Q: What does r2SCAN+rVV10 give for Na6LiP5O16 [Cc]?
A: The cell volume per atom is 13.3 A^3/atom.

Task: estimate the r2SCAN+rVV10 result for CaGaBr [P-3m1].
Answer: density 3.83 g/cm^3, cohesive energy per atom 3.64 eV atom⁻¹ and density of states at the Fermi level 0.156 per eV per atom